Simulation summary

We ran harmonic transition-state theory on optB88-vdW//rev-vdW-DF2 on the reaction AlClI2* → AlI2* + Cl* on Al/Cu-terminated θ-CuAl2(101) (remark: the same calculation in rev-vdW-DF2 missed its lab check on barriers) and found that its log10 k<sub>f</sub>(200 °C) in s⁻¹ is 11.0, its log10 k<sub>f</sub>(300 °C) in s⁻¹ is 11.2, its log10 k<sub>f</sub>(400 °C) in s⁻¹ is 11.4, its log10 of the reverse rate constant in s⁻¹ at 300 °C, per site at unit coverages is 12.3 and its log10 of the reactive sticking coefficient at 300 °C is 0.0. We ran harmonic transition-state theory on optB88-vdW//rev-vdW-DF2 on the reaction Ru(PhEt)(chd)* → Ru(cyclo[C(CHCH3)CHCHCHCHCH])(chd)* + H* on Ru(0001) precovered with 7.5 CO per nm² (1.59 nm² cell, PhEt: ethylbenzene, chd: 1,3-cyclohexadiene) (remark: the same calculation in rev-vdW-DF2 missed its lab check on clean surfaces' barriers; the barrier may be too high, as the path starts above the reactants' lowest state; may be too fast, as any rise to the separated fragments isn't counted) and found that its log10 k<sub>f</sub>(200 °C) in s⁻¹ is 6.9, its log10 k<sub>f</sub>(300 °C) in s⁻¹ is 8.0 and its log10 k<sub>f</sub>(400 °C) in s⁻¹ is 8.8. We ran harmonic transition-state theory on optB88-vdW//rev-vdW-DF2 on the reaction Hf(MeCp)* + H* → Hf* + MeCpH* on Si-terminated HfSi(210) (axes b < c < a) (MeCpH: 1-methylcyclopentadiene) (remark: the same calculation in rev-vdW-DF2 missed its lab check on barriers; only an estimate, as no saddle converged) and found that its 200 °C forward rate constant per site at unit coverages, log10(k/s⁻¹) is -16.2, its 300 °C forward rate constant per site at unit coverages, log10(k/s⁻¹) is -10.9, its 400 °C forward rate constant per site at unit coverages, log10(k/s⁻¹) is -7.3 and its log10 of the reverse rate constant in s⁻¹ at 300 °C, per site at unit coverages is 9.3. We ran harmonic transition-state theory on optB88-vdW//rev-vdW-DF2 on the reaction H<sub>2</sub>* + Cl* → HCl* + H* on Ir(111) precovered with 7.8 Cl per nm² (simulation cell of 1.03 nm² in the surface plane) (remark: the same calculation in rev-vdW-DF2 missed its lab check on clean surfaces' barriers; the layer rearranges into a higher form than its reference, and a lower one may exist; the search may have missed a lower arrangement of the layer) and found that its 200 °C forward rate constant per site at unit coverages, log10(k/s⁻¹) is 9.1, its 300 °C forward rate constant per site at unit coverages, log10(k/s⁻¹) is 9.8, its 400 °C forward rate constant per site at unit coverages, log10(k/s⁻¹) is 10.2 and its log10 of the reverse rate constant in s⁻¹ at 300 °C, per site at unit coverages is 7.1. We ran harmonic transition-state theory on r2SCAN+rVV10//rev-vdW-DF2 on the reaction CF3C(O)O* → CF2C(O)O* + F* on Rh(100) (remark: the same calculation in rev-vdW-DF2 missed its lab check on barriers) and found that its log10 k<sub>f</sub>(200 °C) in s⁻¹ is 0.8, its log10 k<sub>f</sub>(300 °C) in s⁻¹ is 2.9, its log10 k<sub>f</sub>(400 °C) in s⁻¹ is 4.4 and its log10 of the reverse rate constant in s⁻¹ at 300 °C, per site at unit coverages is -1.4. We ran harmonic transition-state theory on r2SCAN+rVV10//rev-vdW-DF2 on the elementary step SiBrI<sub>2</sub>* → SiBrI* + I* on the Si-terminated ZrSi<sub>2</sub>(021) surface, axes c < a < b (remark: the same calculation in rev-vdW-DF2 missed its lab check on barriers; no saddle, as the path falls straight to the products) and found that its log10 k<sub>f</sub>(200 °C) in s⁻¹ is 12.3, its log10 k<sub>f</sub>(300 °C) in s⁻¹ is 12.3, its log10 k<sub>f</sub>(400 °C) in s⁻¹ is 12.3 and its log10 of the reverse rate constant in s⁻¹ at 300 °C, per site at unit coverages is 2.9. When the reaction SiH2Cl2* → SiHCl2* + H* on Ni/Si-terminated NiSi(111) precovered with 1.9 Me-amd per nm² (1.54 nm² cell, Me-amd: N,N'-dimethylacetamidinate) is calculated with harmonic transition-state theory on rev-vdW-DF2 (remark: this method missed its lab check on clean surfaces' barriers; an adsorbed state may be short-lived; the barrier may be too high, as the path starts above the reactants' lowest state; the layer rearranges into a higher form than its reference, and a lower one may exist; the search may have missed a lower arrangement of the layer; the saddle is mainly another motion than the bond's breaking), the log10 k<sub>f</sub>(200 °C) in s⁻¹ is 7.5, the log10 k<sub>f</sub>(300 °C) in s⁻¹ is 8.2 and the log10 k<sub>f</sub>(400 °C) in s⁻¹ is 8.8. When the reaction Ti(N(CH3)2)4* → Ti(CH3NCH2)(N(CH3)2)3* + H* on Si-terminated C54-TiSi2(111) precovered with 5.5 I per nm² (simulation cell of 1.82 nm² in the surface plane) is calculated with harmonic transition-state theory on rev-vdW-DF2 (remark: this method missed its lab check on clean surfaces' barriers; the barrier may be too high, as the path starts above the reactants' lowest state; may be too fast, as any rise to the separated fragments isn't counted), the log10 k<sub>f</sub>(200 °C) in s⁻¹ is 5.0, the log10 k<sub>f</sub>(300 °C) in s⁻¹ is 6.3 and the log10 k<sub>f</sub>(400 °C) in s⁻¹ is 7.1. When the reaction CH3CNCH3* → CH3NCCH2* + H* on Al-terminated Ni2Al3(10-11) is calculated with harmonic transition-state theory on optB88-vdW//rev-vdW-DF2 (remark: the same calculation in rev-vdW-DF2 missed its lab check on barriers), the log10 k<sub>f</sub>(200 °C) in s⁻¹ is 1.9, the log10 k<sub>f</sub>(300 °C) in s⁻¹ is 3.9, the log10 k<sub>f</sub>(400 °C) in s⁻¹ is 5.2 and the log10 of the reverse rate constant in s⁻¹ at 300 °C, per site at unit coverages is 0.9. We ran harmonic transition-state theory on RPBE//rev-vdW-DF2 on the reaction Co(tmeda)Cl2* → Co(CH3N(CH2)CH2CH2N(CH3)CH3)Cl2* + H* on Si-terminated CoSi2(111) precovered with 5.4 CH3 per nm² (1.49 nm² cell, tmeda: tetramethylethylenediamine) (remark: the surface itself rearranges; may be too fast, as any rise to the separated fragments isn't counted) and found that its log10 k<sub>f</sub>(200 °C) in s⁻¹ is -3.3, its log10 k<sub>f</sub>(300 °C) in s⁻¹ is -0.5 and its log10 k<sub>f</sub>(400 °C) in s⁻¹ is 1.5. We ran harmonic transition-state theory on rev-vdW-DF2 on loss of one H atom from adsorbed CH<sub>2</sub>CNH to the surface, forming CH<sub>2</sub>CN* and H*, on Al-terminated NiAl(100) (remark: this method missed its lab check on barriers) and found that its log10 k<sub>f</sub>(200 °C) in s⁻¹ is 0.7, its log10 k<sub>f</sub>(300 °C) in s⁻¹ is 2.9, its log10 k<sub>f</sub>(400 °C) in s⁻¹ is 4.5, its log10 of the reverse rate constant in s⁻¹ at 300 °C, per site at unit coverages is -0.3 and its log10 of the reactive sticking coefficient at 300 °C is 0.0. We ran harmonic transition-state theory on RPBE//rev-vdW-DF2 on the reaction SiH3CH3* → CH3* + SiH3* on Ru/Si-terminated CsCl-type RuSi(110) precovered with 2.1 tmm per nm² (0.97 nm² cell, tmm: trimethylenemethane) (remark: it may split as it lands; the surface itself rearranges) and found that its log10 k<sub>f</sub>(200 °C) in s⁻¹ is -11.5, its log10 k<sub>f</sub>(300 °C) in s⁻¹ is -7.3 and its log10 k<sub>f</sub>(400 °C) in s⁻¹ is -4.4.